Simulation summary

PBEsol gives NbO2 [I41/a] (-2.4% uniaxial strain along [001], other dimensions held) an elastic strain energy of 9.368 meV per atom and a uniaxial stress (tension positive) of -10.53 GPa.